First-principles data

PBEsol on HSE06 geometries run on α-aluminium oxide (R-3c), Mn_Al, charge 0, spin 2, about C1 symmetry, nucleus: Al with 6 O at 1.85 to 1.97 Å, 2.81 Å from the atom with the most spin (remark: the isotropic part lacks core polarization) finished: isotropic hyperfine parameter a for ²⁷Al = 3.44 MHz, b(²⁷Al) = (A∥ − A_iso)/2 = 0.92 MHz
DD-PBE0 on HSE06 geometries run on wurtzite AlN (P63mc), Sc on Al's site next to interstitial N, charge +2, spin 1/2, about Cs symmetry, nucleus: Al with 4 N at 1.83 to 1.93 Å, 1.93 Å from the atom with the most spin, mean of 2 alike (remark: the isotropic part lacks core polarization) finished: isotropic hyperfine parameter a for ²⁷Al = 26.6 MHz, b(²⁷Al) = (A∥ − A_iso)/2 = 7.82 MHz